Computed values

Calculations on the reaction Si-O + HCl → Si-Cl + H-O of one molecule with one Si-O bond in organosilica glass (SiCOH) with equimolar CH3 and Si (model composition Si<sub>22</sub>C<sub>22</sub>O<sub>33</sub>H<sub>66</sub>) (at one 1.64 Å bond picked for a low transition state, with the attacked Si bonded to O at 1.62, O at 1.64, O at 1.65 and C at 1.84 Å, and the leaving O to 2 Si at an angle of 127° to the bond) with rev-vdW-DF2 on r²SCAN+rVV10 geometries (remark: the same calculation in r2SCAN+rVV10 missed its lab check on reaction energies; the glass is a bond-switching model) yield a reaction energy relative to the gas-phase molecule and the pristine glass (negative = exothermic) of 0.04 eV.
With ωB97M-V//r²SCAN+rVV10, we obtain for the reaction O-H* + MoO2Br2 → O-MoO2Br* + HBr on amorphous Al<sub>2</sub>O<sub>3</sub> surface with an OH density of 7.2 nm⁻² (slab cell with a surface area of 1.11 nm²) (remark: not checked against measurements; one patch of a glass that a learned potential made; other bonds change too; the slab has a lower form) a ΔE<sub>r</sub> for forming the adsorbed products from the non-interacting reactants of -1.48 eV, an overall reaction energy, separated reactants to separated products of -1.01 eV and a desorption energy of the gaseous by-product of 0.48 eV.
With r²SCAN+rVV10, we obtain for the etch step *Ti + *NH2 + HCl(g) → *Ti-Cl + NH3(g) (HCl turning NH2 into NH3; once the site has reacted with 2 HCl) on adsorbate-free TiN(100) (A = 1.16 nm² per surface cell) (remark: not checked against measurements) an overall reaction energy, separated reactants to separated products of -1.09 eV, a reaction energy ΔE = E(separated products) − E(separated reactants), best site found of -1.38 eV and a reaction energy before product desorption, relative to the separated reactants of -2.57 eV.
Calculations on the elementary step CH<sub>2</sub>CHCHCHO* + O* → CH<sub>2</sub>CHCHCO* + OH* on Rh(211) with optB88-vdW//rev-vdW-DF2 (remark: not checked against measurements) yield a reaction energy E<sub>rxn</sub>, non-interacting separate adsorbates of 0.09 eV.
Calculations on the decomposition of SiH<sub>2</sub>Cl* into SiH<sub>2</sub>* and Cl* over Si/Ti-terminated TiSi<sub>2</sub>(131) in the C54 phase (lattice constants ordered a < b < c) with r²SCAN+rVV10//rev-vdW-DF2 (remark: not checked against measurements) yield a reaction energy E<sub>rxn</sub>, non-interacting separate adsorbates of -0.95 eV.
With optB88-vdW//rev-vdW-DF2, we obtain for SiFN(CH<sub>3</sub>)<sub>2</sub>(ads) → N(CH<sub>3</sub>)<sub>2</sub>(ads) + SiF(ads) on Si-terminated t-MoSi<sub>2</sub>(112) (remark: not checked against measurements; the surface itself rearranges) a reaction energy E<sub>rxn</sub>, non-interacting separate adsorbates of 0.23 eV.
With RPBE//rev-vdW-DF2, we obtain for the elementary step CH<sub>3</sub>O* + * → HCHO* + H* on Pt(111) (remark: not checked against measurements) a reaction energy E<sub>rxn</sub>, non-interacting separate adsorbates of -0.31 eV.
With rev-vdW-DF2, we obtain for the reaction MoH2Cp2* → MoHCp2* + H* on Si-terminated Mo3Si(110) (remark: this method puts whole depositions too far uphill) a reaction energy E<sub>rxn</sub>, non-interacting separate adsorbates of -0.10 eV.